Computed values

Cs₄Zn₃As₂S₂ (space group C2/m, monoclinic) was studied in HSE06+D3, where its net moment equals 0.0 μB per atom.
Within DFT-r2SCAN, HgZn₁₇PdTe₁₈ (space group Pmn2₁, orthorhombic) is found to have a net moment of 0.0 μB per atom.
Within DFT-PBEsol, ordered Ti₃In₀.₅Ga₀.₅ (space group Pm-3, cubic) is found to have a net moment of 0.0 μB per atom.
Pd₄Ag₄Au (space group I4/mmm, tetragonal) was studied in DFT-r2SCAN, where its net moment equals 0.0 μB per atom.
Within r2SCAN+rVV10, K₂Ba₂Te₃ (space group P4/nmm, tetragonal) is found to have a net moment of 0.0 μB per atom.
K3Hg (space group Cmcm) was studied in r2SCAN+rVV10, where its net moment equals 0.0 μB per atom.
Within DFT-r2SCAN, ZnGa₂SnAs₄ (space group I-42m, tetragonal) is found to have a net moment of 0.0 μB per atom.
Within r2SCAN+rVV10, TaTe₂Cl₆ (space group P-1, triclinic) is found to have a net moment of 0.0 μB per atom.
IrSiS (space group P2₁/c, monoclinic) was studied in r2SCAN+rVV10, where its net moment equals 0.0 μB per atom.
Within r2SCAN+rVV10, SrBe₂P₂ (space group P-3m1, trigonal) is found to have a net moment of 0.0 μB per atom.
TiV₂O₄ (space group Fd-3m, cubic) was studied in DFT-r2SCAN, where its net moment equals 0.0 μB per atom.
Within DFT-r2SCAN, Zr₃TaN₄ (space group Cmmm, orthorhombic) is found to have a net moment of 0.0 μB per atom.
Within rev-vdW-DF2, Li₃IrPd₄Zn₄In₄ (space group Fm-3m, cubic) is found to have a net moment of 0.0 μB per atom.
ZnSnN₂ (zinc tin nitride) (space group P-4m2, tetragonal) was studied in r2SCAN+rVV10, where its net moment equals 0.0 μB per atom.
Li3InO3 (space group R-3c) was studied in r2SCAN+rVV10, where its net moment equals 0.0 μB per atom.
Within r2SCAN+rVV10, ordered Na₀.₅Li₀.₅AlTe₂ (space group I-4, tetragonal) is found to have a net moment of 0.0 μB per atom.